## a-SiO2 between two TiN(001) contacts (1.7 extra O/nm²), Si atom (bonded to 1 H at 1.50 Å and 3 O at 1.60 to 1.71 Å; bonded to the added H; 2.6 Å into the amorphous SiO2 from the electrode's outer plane) at H on O's site (2.0 Å into the amorphous SiO2 from the electrode's outer plane) in a stack
PBEsol ΔSCF on r²SCAN geometries results
remark: atoms' shifts narrowly missed their lab check; one small model of the interface; the oxide's binding energies are probably too high
Fermi-level-referenced Si 2p binding energy (calibrated with one measured line): 102.62 eV